Formula & Symmetry & measured & Method & E$_f$ [eV per atom] \\
\hline
GaZn$_2$Ag & P$\bar{6}$m2 & - & r2SCAN+rVV10 & 0.04 \\
Ni$_8$FeMgHo$_6$Sb$_8$ & F$\bar{4}$3m & - & r²SCAN & -0.79 \\
Sc$_3$B$_5$C & P$\bar{6}$2m & - & r²SCAN & -0.85 \\
MoInS$_2$ & P$\bar{3}$m1 & - & r2SCAN+rVV10 & -0.71 \\
CdSiP$_2$ chalcopyrite & - & formation enthalpy = -108.8 kJ/mol & r²SCAN & -0.29 \\
PtOsRe$_6$ & P$\bar{6}$m2 & - & r²SCAN & -0.14 \\
TlHf$_2$C MAX phase & - & - & r²SCAN & -0.72 \\
HgBe4TeSe3 & P3m1 & - & r²SCAN & -0.66 \\
MgNaBr$_2$Cl & Pnma & - & r²SCAN & -1.84 \\
Be$_3$SiO$_5$ & P2$_1$ & - & r²SCAN & -2.93 \\
B$_2$OS$_2$ & P6$_3$/mmc & - & rev-vdW-DF2 & -1.11 \\
Sn$_3$As$_2$ & R$\bar{3}$m & - & optB86b-vdW & -0.08 \\
Ge$_4$Si$_5$O$_{18}$ & C2/c & - & r²SCAN & -2.45 \\
Be$_3$Cu$_2$B & R$\bar{3}$m & - & r²SCAN & -0.02 \\
WAlO$_4$ & P$\bar{1}$ & - & r2SCAN+U & -2.62 \\
Fe4O3F5 & Cmcm & - & r2SCAN+U & -2.19 \\
Co$_3$Bi$_3$O$_{11}$ & Pn$\bar{3}$ & - & r²SCAN & -1.18 \\
Bi$_7$TaH$_2$ & P$\bar{3}$ & - & r²SCAN & 0.08 \\
TaInBa$_2$O$_6$ & Fm$\bar{3}$m & - & r²SCAN & -2.98 \\
KFePtO4 & P21/m & - & r2SCAN+U & -1.39 \\
Sn$_2$AgP$_3$ & Cmc2$_1$ & - & HSE06+D3 & 0.02 \\
CdSiO$_3$ & C2/c & CdSiO3 (monoclinic, P21/c): formation enthalpy = -1189 kJ/mol (298 K) & r²SCAN & -2.34 \\
K4Dy3BiSe8 & R-3m & - & r²SCAN & -1.77 \\
MgB$_2$C$_2$ & Pnnm & - & r²SCAN & -0.22 \\